Computed values

ReTe4W (Pm) | optB88-vdW | average volume per atom 27 A^3/atom
Li2Pd7Pt7 (Cm), -0.8% biaxial strain in the (010) plane | AM05 | DOS within ~0.4 eV of EF 1.078 states/eV per atom
CoF6InV (P4_2nm) | PBE+U | largest atomic spin magnetic moment 2.780 μB
AlGaP2S8 (C2) | PBEsol | reciprocal of the direction-averaged inverse hole effective mass 0.692 m_e | isotropic shear modulus μ (Hill approximation) 16.92 GPa | modulus of elasticity (Hill average) 40.81 GPa | ν_VRH 0.206 | longitudinal sound velocity vl (polycrystalline) 4.157 km/s
cubic perovskite calcium hafnate (Pm-3m), at 1.5 GPa | r2SCAN (remark: doubtful) | average volume per atom 13 A^3/atom
r-BN (R3m) | r2SCAN+rVV10 | isotropic shear modulus μ (Hill approximation) 102.0 GPa | modulus of elasticity (Hill average) 248.2 GPa | C11 933.7 GPa | C12 203.1 GPa | C13 -0.76 GPa [experiment: BN (cubic, F-43m): shear modulus 409 GPa; BN (α, P63/mmc): Young's modulus 33.73 GPa (ceramic, 298 K, hot-pressed, perpendicular to pressing direction)]
AuPd (R-3m), +0.5% biaxial strain in the (0001) plane | PET-MAD-S 1.6 (machine-learned potential) | energy difference ΔE with respect to the unstrained lattice 0.450 meV atom⁻¹ | half-trace of the in-plane stress tensor (compression negative) 0.882 GPa
Ag5NiSn2 (Pmm2), +0.8% uniaxial strain along [001] | RPBE | average volume per atom 19 A^3/atom
PbS3Ti (Pm-3m), at 6 GPa | PET-OMat-S (machine-learned potential) | average volume per atom 20 A^3/atom
GeO8SiW2 (I-4) | SevenNet-l3i5 (machine-learned potential) | isotropic shear modulus μ (Hill approximation) 67.78 GPa | modulus of elasticity (Hill average) 186.0 GPa | C11 372.2 GPa | C12 231.6 GPa | C13 168.1 GPa | C33 323.4 GPa
FePTe3 (C2/m) | vdW-DF-C09 | DOS within ~0.2 eV of EF 0.571 states/eV per atom
VZr (Pm-3m) | PBEsol (remark: doubtful) | DOS within ~0.4 eV of EF 1.208 states/eV per atom
NiAs-type aluminium phosphide (P6_3/mmc), -0.5% biaxial strain in the (0001) plane | PET-OMat-S (machine-learned potential) | average volume per atom 16 A^3/atom
CdZnS2 (P3m1) | PBEsol | εs 9
cadmium sulphide, nanosheet | vdW-DF2 | electron affinity (EA) 4.9 eV
SnZn3Zr4O12 (Im-3) | mBJ | reciprocal of the direction-averaged inverse hole effective mass 3.528 m_e